Calculated properties

DFT (PBEsol) predicts that Ta₄GeP₃ [C2] (remark: doubtful: the cell and its end members may not have kept one structure) has an enthalpy of mixing ΔH_mix from the I41md end members TaGe and TaP of 11.80 meV per atom.
MACE-MPA-0 (machine-learned potential) predicts that Ta₂GeP [Pc] (remark: doubtful: the cell and its end members may not have kept one structure) has an enthalpy of mixing ΔH_mix from the I41md end members TaGe and TaP of 43.52 meV per atom.